| Compound | Symmetry | Method | Result |
|---|---|---|---|
| V2PtC | R-3m, No. 166 | r2SCAN | λ at the reflectance dip 450 nm; R at the reflectance dip 53 % |
| dichlorobis(hydrazine)manganese(II) | C2/m, No. 12 | r2SCAN+SOC | magnetocrystalline anisotropy constant 0.038 MJ/m³; magnetic anisotropy energy (MAE) 0.035 meV per magnetic atom |
| RbLiHfSe3 | P2_1/m, No. 11 | r2SCAN+rVV10 | energy separation between the two highest valence bands 0.00 eV |
| Pt8Cu2In | C2/m, No. 12 | r2SCAN | mean atomic volume 15.0 Å^3/atom |
| calcium ethanedioate | C2/m, No. 12 | r2SCAN | NN C–O separation 1.24 Å; NN Ca–O separation 2.33 Å |
| BaCuF5 | Imma, No. 74 | r2SCAN | mean atomic volume 15.2 Å^3/atom |
| CaPb2As2 | R-3m, No. 166 | r2SCAN+rVV10 | average Bader volume of Ca 14.4 Å3; average Bader volume of Pb 30.7 Å3; average Bader volume of As 33.2 Å3 |
| 2H-tantalum(IV) selenide | P6_3/mmc, No. 194 | r2SCAN+rVV10 | average Bader volume of Ta 13.9 Å3; average Bader volume of Se 26.7 Å3 |
| NaDySe2 | R-3m, No. 166 | r2SCAN+rVV10 shifted to the HSE06 gap | n_o(589 nm) 2.56; real part of the refractive index for E ∥ c at 589 nm 2.39 |
| Li3ErSb2 | P-3m1, No. 164 | r2SCAN | ε_2 at 3 eV excluding the intraband (Drude) term 14; ε_2 at 5 eV excluding the intraband (Drude) term 11 |
| NbPt6Sn | P4/mmm, No. 123 | r2SCAN | average Bader volume of Nb 11.5 Å3; average Bader volume of Pt 17.1 Å3; average Bader volume of Sn 14.3 Å3 |
| TiFe2P2 | P-3m1, No. 164 | r2SCAN | NN Fe–P separation 2.20 Å; NN Ti–P separation 2.59 Å |
| Cs3VCl6·4H2O | Immm, No. 71 | r2SCAN+U shifted to the HSE06 gap | n(0) 1.57; electronic part of the relative permittivity (ε_el) 2.46; n at 589 nm 1.59; Δn (long-wavelength limit) 0.047; Δn at 589 nm 0.050; Abbe value 51 |
| Ca2Rh3CuSb4 | P-4m2 | r2SCAN | density of states at the Fermi level 0.48 per eV per atom |
| LaAuTe2 | P-42_1m, No. 113 | r2SCAN+rVV10 | NN Au–Te separation 2.94 Å; NN La–Te separation 3.05 Å |
| copper difluoride | C2/m, No. 12 | r2SCAN | m_e* along b 3.4 m₀; electron m* at 2° relative to the a axis 3.5 m₀; electron m* at 2° relative to the a–b plane normal 40 m₀ |